DFT results

Formula	Symmetry	System	Functional	Remark	Energy of substitution [eV]
Ta4V3Rh	P4/mmm	Mo substituting for V (site 3 of 3), 1 in 12	mBEEF	doubtful: it includes the strain energy of another functional's geometry	-0.42
ferroelectric LiNbO3	R3c	S substituting for O, 1 in 24	r2SCAN+D3(BJ)	doubtful: the cell isn't fully relaxed	4.16
RhMg₂	P6̄2m	Ag-on-Mg substitution (12-fold site), 1/18 substitution	BEEF-vdW	doubtful: it includes the strain energy of another functional's geometry	0.67
BaPtAs2O8	C2/m	Bi substituting for As, 1 in 6	SOGGA	doubtful: it includes the strain energy of another functional's geometry	2.71
SnGaAg₂Se₄	I4̄	Li-on-Ag substitution (site 1 of 2), 1/10 substitution	TM	doubtful: it includes the strain energy of another functional's geometry	-2.17
Al₈MoTaTi₂	Pmm2	Fe-on-Al substitution (site 3 of 8), 1/16 substitution	PET-OMat-S (machine-learned potential)	-	0.13
SnPbSeTe	R3̄m	P-on-Te substitution (next to 6 Sn), 1/8 substitution	GGA-PBEsol	doubtful	0.95
InZnZr₄C₂	P6̄m2	Cd-on-Zn substitution, 1/4 substitution	HSE	-	-0.12
epsilon-indium monoselenide	-	Au-on-Se substitution (site 1 of 2), 1/16 substitution	r2SCAN+D3(BJ)	-	2.47
Ti₂HfSiC₄	P3m1	In-on-Ti substitution (site 1 of 2), 1/8 substitution	vdW-DF-cx	doubtful: it includes the strain energy of another functional's geometry	3.91
NbSnPtS6	P3m1	Ta substituting for Pt, 1 in 4	r²SCAN	doubtful: it includes the strain energy of another functional's geometry	-1.23
Ti2ZrMoSe8	-	Sb substituting for Se (next to 1 Mo and 2 Ti) in a sheet, 1 in 16	r²SCAN	-	1.68
V₅S₄	I4/m	Pd-on-vanadium substitution (7-fold site), 1/15 substitution	PET-MAD-S 1.6 (machine-learned potential)	-	1.66
Al₉MoWTi	Fmm2	Zn-on-Al substitution (next to 8 Al, 1 Mo, 1 Ti and 2 W), 1/27 substitution	rev-vdW-DF2	doubtful: it includes the strain energy of another functional's geometry	-0.06
ordered PtSe₁.₈Te₀.₂	P1	Nb-on-Pt substitution (site 5 of 5), 1/10 substitution	r2SCAN-L	doubtful: it includes the strain energy of another functional's geometry	-0.71
SnIn₅Sb₃Te	P1	Mg-on-In substitution (site 5 of 5), 1/15 substitution	r2SCAN+D3(BJ)	-	-0.11
Nb₃TiC₂P₂	P3m1	Bi-on-P substitution (next to 3 Nb and 3 Ti), 1/8 substitution	GGA-PBEsol	-	3.32
A15 Nb3Al	Pm-3n	Sb substituting for Al, 1 in 8	PET-OMat-S (machine-learned potential)	-	-0.44
vacancy-ordered double perovskite rubidium hexabromotitanate(IV)	-	In-on-Ti substitution, 1/4 substitution	MACE-MPA-0 (machine-learned potential)	-	2.66
AlGaPAs	Pmm2	Zn-on-Al substitution, 1/8 substitution	LDA	doubtful: it includes the strain energy of another functional's geometry	1.20
TlAgNa₂F₆	R3	Sn-on-Tl substitution, 1/4 substitution	PET-OMat-S (machine-learned potential)	-	-2.70
MnP-type platinum silicide	-	Mg-on-Si substitution, 1/16 substitution	MS0	doubtful: it includes the strain energy of another functional's geometry	-1.03
Rh₅Y₂P₂	P4/mmm	Se-on-P substitution, 1/8 substitution	r2SCAN+SOC	doubtful: it includes the strain energy of another functional's geometry	1.29
AlCo₂Si₂	P3̄m1	Au-on-Co substitution, 1/12 substitution	LDA	doubtful: it includes the strain energy of another functional's geometry	2.06
ZrTi2C3	I4/mmm	N substituting for C (next to 2 Ti and 4 Zr), 1 in 15	LDA	doubtful: it includes the strain energy of another functional's geometry	-3.21
VHf₂N₃	P3̄m1	W-on-vanadium substitution, 1/4 substitution	GGA-PBEsol	doubtful	1.93
ZrCoSi	P4/nmm	As substituting for Si, 1 in 8	PET-OMat-S (machine-learned potential)	-	0.02
tantalum diselenide	Cm	Si-on-Se substitution (site 1 of 2), 1/24 substitution	PET-OMat-S (machine-learned potential)	doubtful: it includes the strain energy of another functional's geometry	2.47
VTaO₅	Pnma	Br-on-O substitution (site 1 of 4), 1/20 substitution	HSE	doubtful: it includes the strain energy of another functional's geometry	3.03
CdMgSi₂P₄	I4̄	Bi-on-Cd substitution, 1/4 substitution	HSE	doubtful: it includes the strain energy of another functional's geometry	2.66
Rh₅TiSc₂B₂	P4/mbm	Hf-on-Sc substitution, 1/8 substitution	r²SCAN	-	0.33
Ca3YAl8	P3m1	Sc substituting for Ca (next to 12 Al and 4 Ca), 1 in 9	GGA-PBEsol	-	-0.19